Calculated properties

Q: What does r2SCAN meta-GGA give for interstitial H in amorphous InGaZnO4 of low density (5.24 g/cm³) (mean over O sites bonded to 1 Ga + 3 Zn) (remark: a learned potential made the glass; not checked against measurements)?
A: The ΔE relative to the O-site average, q = +1 is 0.23 eV.